DFT results

## bare RuAl (110) substrate, surface Ru atom (bonded to 6 Al and 4 Ru, and to O of the adsorbate; level with the adsorbate-free surface's top heavy atom) beside reacted Si(OEt)4 (split into C6H15O3Si (on Al and Ru) and C2H5O (on Al and Ru)), at a coverage of 1.00/nm²
r²SCAN+rVV10 results
remark: other products may be lower
length of the shortest ruthenium–aluminum bond: 2.54 Å
max. Ru-Al bond distance: 2.64 Å
minimum bond distance r$_{min}$(Ru–Ru): 2.90 Å
largest bonded Ru–Ru distance: 3.08 Å
ruthenium–oxygen bond distance to the adsorbate: 2.23 Å